Calculated properties

compound; space group; system; method; remark; result
Pt3PdSe8; R-3m; -; rVV10; -; V/N 23.2 Å³/atom
ScHf2NbO8; I-4; neutral Sc-on-Hf antisite (8-fold site), 24-atom cell; WC; doubtful: the moment doesn't fit the electron count, so bands are partly filled on this k-mesh; "net spin magnetisation per cell 0.897 Bohr magnetons; largest local magnetic moment (spin contribution) 0.054 Bohr magnetons"
L12 PtCu3; -; neutral O interstitial defect (O(i)), supercell of 32 atoms; optB88-vdW; -; electronic density of states near the Fermi level (within about 0.4 eV) 0.407 states/eV per atom
Ir6InAl; P4/mmm; -; PBEsol; -; electronic density of states near the Fermi level (within about 0.4 eV) 0.954 states/eV per atom
Y2SiSe; R-3m; (11-20) surface, 10.1 Å film; PBEsol; -; electronic density of states near the Fermi level (within about 0.2 eV) 0.607 states/eV per atom
ScAg8(110) surface; I4/mmm; 18.3-Å-thick slab; HSE06; -; electronic density of states near the Fermi level (within about 0.2 eV) 0.383 states/eV per atom
Cd5S3Se2; C2; In atom occupying a Cd lattice site (In(Cd)) (site 1 of 3), 1 of 15 replaced; r2SCAN+D3(BJ); -; substitution energy 0.93 eV
Rb2OsF6; Fm-3m; -; SevenNet-l3i5 (machine-learned potential); without LO-TO splitting; highest phonon wavenumber at q = 0 (without LO–TO splitting) 601 cm^-1
CoSi4; I4/mmm; Ni atom occupying a Co lattice site (Ni(Co)), 1 of 5 replaced; HSE06; -; electronic density of states near the Fermi level (within about 0.4 eV) 0.210 states/eV per atom
Ca2CrN3(100) surface; P-1; 14.1-Å-thick slab; revTPSS; doubtful: it includes the strain energy of another functional's geometry; γ_surf 1.11 J m⁻²
Ni5Pd3Au6Al2; C2; -; PET-OMat-S (machine-learned potential); -; heat of formation -0.20 eV atom⁻¹
Ir2CoGe4; -; (110)-oriented film, thickness t ≈ 10 Å (ordered-cell indices), Al substitution at the outermost Ge sites; HSEsol; -; electronic density of states near the Fermi level (within about 0.2 eV) 0.381 states/eV per atom